Computed values

| Formula | Space group | Theory | Drude plasma frequency [eV] |
|---|---|---|---|
| ZnTi2O | Cmcm, #63 | r2SCAN, from the optical spectrum | 2.38 |
| Ru3W | P6_3/mmc, #194 | r2SCAN, from the optical spectrum | 5.72 |